CoPdAu2In (space group P3m1, no. 156) / PBEsol / near-Fermi-level density of states (DOS, window half-width ≈ 0.4 eV): 0.948 states/eV per atom / maximum spin magnetic moment on a single atom: 1.888 μB
HfTaNb4N6 (space group P-6m2) / LDA / near-Fermi-level density of states (DOS, window half-width ≈ 0.4 eV): 0.237 states/eV per atom
Ti2MoC2Si (space group P-6m2, no. 187), P_C (next to 3 Mo and 3 Ti), 1-in-16 replacement / BEEF-vdW / near-Fermi-level density of states (DOS, window half-width ≈ 0.4 eV): 0.402 states/eV per atom
YZr4N4 (space group I4/m, no. 87) / HSEsol / near-Fermi-level density of states (DOS, window half-width ≈ 0.4 eV): 0.285 states/eV per atom
TaNbSi3C5 (space group P3m1, no. 156), Hf_Ta, 1-in-4 replacement / LDA / near-Fermi-level density of states (DOS, window half-width ≈ 0.4 eV): 0.322 states/eV per atom
V6RhNi (space group Pm-3) / PBEsol / near-Fermi-level density of states (DOS, window half-width ≈ 0.4 eV): 1.102 states/eV per atom / G_H: 106.6 GPa / polycrystalline Young's modulus (Hill): 276.5 GPa / c11: 411.3 GPa / c12: 134.7 GPa / c44: 89.47 GPa
SrPtAl2Si (space group I4mm, no. 107) / SG4 / near-Fermi-level density of states (DOS, window half-width ≈ 0.4 eV): 0.355 states/eV per atom
Cs2TcF6 (space group P-3m1, no. 164), Va_F⁰, supercell of 27 atoms / PBEsol / near-Fermi-level density of states (DOS, window half-width ≈ 0.4 eV): 0.966 states/eV per atom